r2SCAN+rVV10 with HSE06 band edges run on Fm-3m LiH(100) on Fd-3m Si(100), fit 3 finished: barrier height for holes going from LiH to Si = -2.03 eV, barrier height for electrons going from Si to LiH = 0.816 eV
r2SCAN+rVV10 run on Si(110) deposited on TaON(100) finished: work per unit area to separate the interface into two free surfaces = 1.83 J m-2, shortest interfacial contact distance = 1.66 Å, dipole potential step across the interface = -0.101 eV
HSE06+SOC run on ZnO/Mg0.0625Zn0.9375O on ZnO(0001) finished: barrier height for electrons going from ZnO to Mg0.0625Zn0.9375O = 0.0955 eV, calculated energy gap of ZnO = 2.47 eV, calculated energy gap of Mg0.0625Zn0.9375O = 2.61 eV
r2SCAN+rVV10 with HSE06 band edges run on TeO2(100) on top of ScBO3(10-14) finished: barrier height for holes going from TeO2 to ScBO3 = 1.09 eV, barrier height for electrons going from ScBO3 to TeO2 = -1.10 eV
r2SCAN+rVV10 run on MnAs(10-10) deposited on Cu2HgGeS4(001) finished: shortest interfacial contact distance = 2.40 Å, dipole potential step across the interface = -0.0249 eV
r2SCAN+rVV10 with HSE06 band edges run on LaGaO3(001) on top of NdRhO3(100) (remark: 4f levels left out) finished: barrier height for holes going from LaGaO3 to NdRhO3 = -1.49 eV, barrier height for electrons going from NdRhO3 to LaGaO3 = 1.75 eV
r2SCAN+rVV10 run on Pm-3m LaZn(110) on I-42d AgGaSe2(101) (remark: this method failed a lab check: work of separation) finished: work per unit area to separate the interface into two free surfaces = 1.72 J m-2
r2SCAN+rVV10 run on Sn(110) deposited on Ti6O(10-11) finished: work per unit area to separate the interface into two free surfaces = 3.20 J m-2, shortest interfacial contact distance = 2.73 Å, Φ(Sn) − Φ(Ti6O) = 0.975 eV
r2SCAN+rVV10 run on P42/mnm MoO2(100) on R-3m As(0001), fit 2 finished: work per unit area to separate the interface into two free surfaces = 0.337 J m-2, shortest interfacial contact distance = 2.87 Å, Φ(MoO2) − Φ(As) = 1.68 eV
r2SCAN+rVV10 run on Y2Hf2O5Se2 in I4/mmm, #139, (001) slab finished: semi-local DFT ionization potential (IP) = 6.28 eV, depth of the conduction band minimum below the vacuum level in semilocal DFT = 3.70 eV
DFT-r2SCAN run on MoTi in contact with a-ZrO2 (remark: a learned potential made the glass; this method failed a lab check: effective work function on HfO₂) finished: gate electrode EWF = 3.84 eV
r2SCAN+rVV10 run on SrMoO4(001) deposited on BaO(100) finished: work per unit area to separate the interface into two free surfaces = 0.748 J m-2, shortest interfacial contact distance = 2.53 Å, dipole potential step across the interface = 1.60 eV
DFT-r2SCAN run on trigonal V6C5 finished: shear elastic modulus = 186 GPa, elastic modulus = 447 GPa
HSE06+SOC run on GaAsP (P content 18.75%)/GaAs interface on GaAs(001) finished: barrier height for electrons going from GaAs0.8125P0.1875 to GaAs = -0.0993 eV, barrier height for holes going from GaAs0.8125P0.1875 to GaAs = -0.0558 eV, calculated energy gap of GaAs0.8125P0.1875 = 1.46 eV, calculated energy gap of GaAs = 1.30 eV
r2SCAN+rVV10 with HSE06 band edges run on RbDyS2(10-14) on top of KNO3(11-20) (remark: 4f levels left out) finished: barrier height for holes going from RbDyS2 to KNO3 = 2.84 eV, barrier height for electrons going from KNO3 to RbDyS2 = 0.928 eV
r2SCAN with HSE06 band edges run on Y3Pd on amorphous Al2O3 (remark: a learned potential made the glass; doubtful) finished: hole Schottky barrier = 4.92 eV
HSE06+SOC run on HgCdTe (Hg content 50%)/InSb interface on InSb(110) (remark: this method failed a lab check: barrier for electrons) finished: barrier height for electrons going from Hg0.5Cd0.5Te to InSb = 0.0250 eV
r2SCAN+rVV10 run on RuAl(110) deposited on Si2CN4(100) finished: shortest interfacial contact distance = 1.96 Å, dipole potential step across the interface = -0.652 eV
HSE06+SOC run on Al0.875Ga0.125As0.5625P0.4375/AlAsP (P content 6.25%) interface on GaAs(001) finished: barrier height for electrons going from Al0.875Ga0.125As0.5625P0.4375 to AlAs0.9375P0.0625 = 0.126 eV, barrier height for holes going from Al0.875Ga0.125As0.5625P0.4375 to AlAs0.9375P0.0625 = -0.0399 eV, calculated energy gap of Al0.875Ga0.125As0.5625P0.4375 = 1.90 eV, calculated energy gap of AlAs0.9375P0.0625 = 1.99 eV
DFT-r2SCAN run on Nb3Au in contact with a-SiO2 (remark: a learned potential made the glass) finished: gate electrode EWF = 4.25 eV, work function of the metal surface exposed by separating the interface = 4.21 eV, unrelaxed work of separation = 1.15 J m-2
r2SCAN with HSE06 band edges run on W3Pt on amorphous Al2O3 (remark: a learned potential made the glass; doubtful) finished: hole Schottky barrier = 3.80 eV
r2SCAN+rVV10 run on Fm-3m Au(111) on Fm-3m Rh(111) finished: work per unit area to separate the interface into two free surfaces = 3.24 J m-2, shortest interfacial contact distance = 2.60 Å, Φ(Au) − Φ(Rh) = -0.103 eV
r2SCAN+rVV10 with HSE06 band edges run on cubic C(100) on top of LiCl(100) finished: barrier height for holes going from C to LiCl = 1.54 eV, barrier height for electrons going from LiCl to C = -1.05 eV
r2SCAN+rVV10 run on AuSn(10-11) deposited on LaMg2(100) finished: work per unit area to separate the interface into two free surfaces = 2.87 J m-2, shortest interfacial contact distance = 2.62 Å, Φ(AuSn) − Φ(LaMg2) = 1.42 eV